[r2SCAN+U fit to orders] MnFeF6 (space group C2/c), transition: Néel: mean-field Néel temperature T_N from energy mapping = 314 K, θ_CW (fit to energies of magnetic configurations) = -222 K